Simulation summary

According to harmonic transition-state theory on optB88-vdW//rev-vdW-DF2, Al(C2H5)Cl2* → Al(C2H5)Cl* + Cl* on the Al-terminated Al3Ta(110) surface (remark: the same calculation in rev-vdW-DF2 missed its lab check on barriers) has a log10 of the forward rate constant in s⁻¹ (200 °C) of 8.0, a log10 of the forward rate constant in s⁻¹ (300 °C) of 8.9, a log10 of the forward rate constant in s⁻¹ (400 °C) of 9.6, a log10 of the backward rate constant in s⁻¹ (300 °C, per site at unit coverages) of 12.5 and a log10 of the reaction probability per collision from the gas (300 °C) of 0.0.